formula & symmetry & case & method & remark & result \\
\hline
carbon-doped oxide (SiCOH) with one CH3 for every three Si (amorphous Si$_{30}$C$_{10}$O$_{55}$H$_{30}$ model) & - & reaction Si-CH3 + HBr → Si-Br + CH4 of one molecule with one Si-CH3 bond, one bond chosen for a low TS, 1.84 Å long, coordination 3 O + 1 C at the attacked Si and 3 H + 1 Si at the leaving C, angles to the bond at that C 111°, 111°, 111° & PBE0-D3(BJ) on r2SCAN+rVV10 geometries & not checked against measurements; the glass is a bond-switching model & E(pre-reaction complex) − E(empty glass) − E(free molecule) -0.41 eV \\
reaction Ru(cymene)(chd)* → Ru(chd)* + cymene* on Ru(10-15) precovered with 11.8 H per nm² & - & 1.69 nm² cell, chd: 1,3-cyclohexadiene, cymene: p-cymene & RPBE//rev-vdW-DF2 & the barrier may be far too high, as the path may not begin at the reactant's lowest pose; the barrier may be far too high, as the top wasn't joined to the reactant; no saddle, as the path falls straight to the products & peak energy of the proposed reaction pathway with respect to the gaseous reactant 0.61 eV \\
Ti-substituted Pca2₁ Hf$_{0.25}$Zr$_{0.75}$O$_2$, 6.25% of cation sites & - & zero stress, one Zr$_{23}$Hf$_7$Ti$_2$O$_{64}$ special quasirandom structure (SQS) & DFT-r2SCAN & not checked against measurements & one third of the trace of the optical dielectric tensor 5.06 \\
vacant O site near the interface of orthorhombic-phase Hf$_{0.5}$Zr$_{0.5}$O$_2$(100) on amorphous Al$_2$O$_3$ & - & site bonded to 2 Hf and 1 Zr, 5.8 Å on the orthorhombic Hf$_{0.5}$Zr$_{0.5}$O$_2$ side of interface 2 & DFT-HSE06 & one site in one model; this method missed its lab check & a$_{iso}$ (91Zr, atom with the most spin, q = +1) -82.1 MHz \\
diamond-cubic germanium & Fd-3m, cubic & pair made of In on a lattice site and the F interstitial, at the measured lattice, charge 0, C1 but nearly Cs symmetry, atom: the defect's F, with 1 Ge and 1 In as neighbours & DFT-r2SCAN & the cell may be too small & largest wavenumber from the one-atom partial Hessian (rest of the lattice frozen) 521 cm-1; Einstein wavenumber along the intermediate principal axis (all other atoms fixed) 227 cm-1; lowest vibrational wavenumber from the single-atom partial Hessian (all other atoms frozen) 107 cm-1 \\
HfO$_2$/SiO$_2$/Si(110) & - & O atom (bonded to 4 Hf at 2.11 to 2.66 Å; 2.2 Å from the defect's centre; 1.7 Å into the amorphous HfO2 from the SiO2/HfO2 interface nearest the channel's upper face) at an O vacancy (charge +2; 3.5 Å into the amorphous HfO2 from the SiO2/HfO2 interface nearest the channel's upper face) in a stack & HSE06 ΔSCF & atoms' shifts narrowly missed their lab check; one small model of the interface; includes a wider rearrangement of the stack; atoms move off their sites; the defect has rebonded away from its first site & O 1s core-level shift (CLS) referenced to the same atom in the defect-free cell 0.37 eV \\
anatase TiO2 with 1 Gd for Ti and 1 interstitial H in 16 formula units & - & lowest arrangement found, stress-free & HSE06 on r2SCAN+rVV10 geometries & the same calculation in r2SCAN+rVV10 missed its lab check; the rutile cell can't hold a distortion that may lower it; the frozen 4f shell biases this method; these methods wrongly put other TiO2 phases below rutile & total-energy difference (this phase minus rutile) -84.2 meV per formula unit \\
baddeleyite-type hafnium oxide & - & pair made of Sn replacing Hf and Sr replacing Hf, charge -1, spin 1/2, about C1 symmetry, nucleus: O with 3 Hf at 2.05 to 2.12 Å, 2.71 Å from the atom with the most spin & DD-PBE0 on HSE06 geometries & this charge is never the stable one & isotropic ¹⁷O hyperfine constant A$_{iso}$ -4.63 MHz; ¹⁷O anisotropic HFCC A$_{aniso}$ (A∥ = A$_{iso}$ + 2A_aniso) -3.81 MHz; ¹⁷O quadrupole coupling constant -0.68 MHz; N↑ − N↓ in the atom's Voronoi cell 0.021 electrons \\
the reaction C2H5* → C2H4* + H* on Ir(100) & - & - & RPBE//rev-vdW-DF2 & not checked against measurements & Δ$_r$E for separately adsorbed species -0.41 eV \\
Ni at the Ir/SiO$_2$ coincidence phase boundary, (111) plane of Ir against the O-terminated (0001) plane of α-quartz SiO$_2$ & - & one impurity atom per 0.83 nm², near-coincidence match of 13:4 surface cells, in-plane rotation 13.9°, misfit accommodated by straining SiO$_2$ -0.4% and -0.4% & DFT-r2SCAN & not checked against measurements; an idealized interface, with no sites tried inside the SiO2; the partner has distorted; may depend strongly on the coverage; the fracture surfaces are metastable; the bare oxygen-rich face may have a lower form & free-surface segregation energy of a substitutional solute in iridium, segregated to the Ir fracture surface (negative if bound) -0.32 eV \\
Mo3Si & Pm-3n & Os migration by the interstitial mechanism & DFT-r2SCAN & - & net Bader charge of the Os atom in the transition state -1.62 e; local magnetic moment on Os in the transition state 0 Bohr magnetons; saddle-point relaxation volume 26.0 Å³; shortest Os-Si interatomic distance at the saddle point 2.11 Å; shortest Os-Mo interatomic distance at the saddle point 2.44 Å \\
4H-silicon carbide & - & pair made of a C vacancy and the H interstitial, at the k site of C, total magnetic moment 1 μ_B for q = 0 and 0 μ_B for q = -1 & HISS & such barriers missed their lab check, and real ones can be far lower & classical electron trapping barrier from configuration-coordinate potential energy curves, defect charge 0 before capture 0.04 eV; non-radiative electron-capture barrier by Marcus theory, starting from charge state 0 0.00 eV; ΔE$_b$ for h⁺ capture (Marcus), initial charge state -1 2.50 eV \\